HSE06 run on C-type Sc₂O₃, molybdenum interstitial (Moᵢ) (remark: a lower state may be missing; a charge may not be stable; this method missed its lab check on levels) finished: zero-phonon line for hole capture in charge state +2 = 2.91 eV, relaxation energy for hole capture in charge state +2 = 0.92 eV, vertical emission energy for radiative hole capture by the +2 state = 2.00 eV, emission bandwidth at 300 K for hole capture by a center of charge +2 = 0.63 eV
HSE06 run on Zn₇MgSe₈ (No. 216), tungsten interstitial (Wᵢ), an ordered alloy (remark: a lower state may be missing; this method missed its lab check on levels) finished: ZPL position for electron capture by a center of charge +3 = 1.60 eV, relaxation energy for electron capture in charge state +3 = 0.29 eV, mean phonon energy of the q → q − 1 electron-capture transition with q = +3 = 22 meV, lower limit on the Huang–Rhys factor for electron capture by a center of charge +3 = 13.3, classical barrier for electron capture by multiphonon emission at a center of charge +3 = 1.45 eV, PL peak position for radiative electron capture by the +3 charge state = 1.31 eV
r2SCAN with HSE06 band edges run on Al7BN8 (Cm), Au on Al's site, an ordered alloy, on the 4b site with 4 N neighbours at a mean 1.90 Å (remark: a charge may not be stable) finished: zero-phonon line for hole capture in charge state -2 = 2.57 eV, relaxation energy for hole capture in charge state -2 = 0.61 eV, mean phonon energy of the q → q + 1 hole-capture transition with q = -2 = 64 meV, lower bound on the Huang–Rhys factor S for hole capture in charge state -2 = 9.5, classical hole capture barrier from the configuration coordinate diagram (initial charge -2) = 1.59 eV, emission bandwidth at 300 K for hole capture by a center of charge -2 = 0.51 eV